Cu₃VSe₂S₂ (space group Cmm2, #35) by GLLB-SC => harmonic average of the effective mass of holes over crystal directions 0.608 mₑ
ZnSnO₂ (space group P4mm, #99), at 1.5 GPa by GLLB-SC (remark: doubtful) => harmonic average of the effective mass of holes over crystal directions 0.906 mₑ
W2Mo2S7Se (space group Pm) by DFT (LDA) => harmonic average of the effective mass of holes over crystal directions 0.713 mₑ
SnSiO4 (space group I-4), +1% biaxial strain in the (110) plane by PBE+D3(BJ) (remark: doubtful) => harmonic average of the effective mass of holes over crystal directions 4.691 mₑ
Pb₂ZrSnO₆ (space group R3m, #160), at 2.5 GPa by DFT (LDA) => harmonic average of the effective mass of holes over crystal directions 0.759 mₑ
HfSn2SiO8 (space group P2/m) by DFT (PBEsol) => harmonic average of the effective mass of holes over crystal directions 1.776 mₑ
W₂Mo₂Se₇Te (space group P3m1, #156), +3% biaxial strain in the (0001) plane by DFT (LDA) => harmonic average of the effective mass of holes over crystal directions 0.934 mₑ
HgCd3S2Se2 (space group Pmm2) by PBEsol+D3(BJ) => harmonic average of the effective mass of holes over crystal directions 0.164 mₑ, arithmetic mean of the Voigt and Reuss shear moduli 12.10 GPa, E_Hill 34.09 GPa, Poisson's ratio from the Hill-averaged bulk and shear moduli 0.409, speed of sound (longitudinal, polycrystalline) 3.603 km s⁻¹
Cd₄Zn₂SSe₅ (space group P3m1, #156), -1% biaxial strain in the (0001) plane by DFT (PBEsol) => harmonic average of the effective mass of holes over crystal directions 0.225 mₑ, E_strained − E_unstrained 1.719 meV per atom, mean in-plane stress (negative in compression) -0.944 GPa
Ta₂O₅ (space group Cmmm, #65), -0.5% biaxial strain in the (100) plane by r2SCAN+rVV10 => harmonic average of the effective mass of holes over crystal directions 2.056 mₑ, E_strained − E_unstrained 1.249 meV per atom, mean in-plane stress (negative in compression) -2.614 GPa
BaBi₂Te₄, two-dimensional (2D) nanosheet by GLLB-SC => harmonic average of the effective mass of holes over crystal directions 0.907 mₑ
InAlSb₂ (space group P3m1, #156) by DFT (PBEsol) (remark: doubtful: the gap is so narrow that the bands may be inverted) => harmonic average of the effective mass of holes over crystal directions 0.068 mₑ
ZrSi₂O₆ (space group C222, #21), -1.2% biaxial strain in the (001) plane by DFT (LDA) (remark: doubtful) => harmonic average of the effective mass of holes over crystal directions 1.847 mₑ
BiSbS₃ (space group C2, #5), +2.4% biaxial strain in the (100) plane by PBE+D3(BJ) (remark: doubtful: it relaxed to a cell whose proportions differ from the given one's by over 8%) => harmonic average of the effective mass of holes over crystal directions 0.694 mₑ, E_strained − E_unstrained 5.845 meV per atom, mean in-plane stress (negative in compression) 1.531 GPa
Li₆ZnO₄ (space group P4₂/nmc, #137) by PBEsol+U => harmonic average of the effective mass of holes over crystal directions 1.742 mₑ
tetragonal Ruddlesden-Popper Sr₃Hf₂O₇ by RPBE => harmonic average of the effective mass of holes over crystal directions 1.422 mₑ
Ge₄S₂SeTe (space group Pm, #6), -1% biaxial strain in the (001) plane by DFT (LDA) => harmonic average of the effective mass of holes over crystal directions 0.530 mₑ
GeC₃O₈ (space group C2, #5) by SCAN => harmonic average of the effective mass of holes over crystal directions 2.081 mₑ
Sb2S3, sheet by DFT (LDA) => harmonic average of the effective mass of holes over crystal directions 2.112 mₑ
GeSiO₄ (space group Cmmm, #65), +2% biaxial strain in the (001) plane, other dimensions held by mBJ => harmonic average of the effective mass of holes over crystal directions 1.504 mₑ
InYSc₂N₄ (space group Pmm2, #25) by AM05 => harmonic average of the effective mass of holes over crystal directions 0.368 mₑ
Ce2HfO6 (space group Immm) by DFT (PBEsol) => harmonic average of the effective mass of holes over crystal directions 1.499 mₑ, total energy with respect to the P-3m1 structure 8.46 meV per atom
RbY2CuS4 (space group Cmcm) by DFT (PBE) => harmonic average of the effective mass of holes over crystal directions 0.674 mₑ
GaAl₄P₅ (space group Cm, #8), +2% biaxial strain in the (001) plane by DFT (PBEsol) => harmonic average of the effective mass of holes over crystal directions 0.311 mₑ, E_strained − E_unstrained 7.362 meV per atom, mean in-plane stress (negative in compression) 2.890 GPa